{"formula": "K2BiRuO6", "sg": "Fm-3m", "xc": "SCAN", "remark": "doubtful: the run may have ended in a false, metastable or unconverged electronic or spin state", "density of states within about 0.2 eV of the Fermi level [states/eV per atom]": 0.777, "largest spin moment on one atom [μB]": 0.001}
{"formula": "AuSiP2", "sg": "P-4m2", "xc": "revTPSS", "density of states within about 0.2 eV of the Fermi level [states/eV per atom]": 0.387, "mean Fermi velocity [10⁵ m/s]": 4.317}
{"formula": "CaPtCuGe2", "sg": "I-4m2", "xc": "LAK", "density of states within about 0.2 eV of the Fermi level [states/eV per atom]": 0.446}
{"formula": "HfZrNbTe6", "sg": "P3m1", "case": "+1.6% biaxial strain in the (0001) plane, other dimensions held", "xc": "HSE03", "density of states within about 0.2 eV of the Fermi level [states/eV per atom]": 0.376}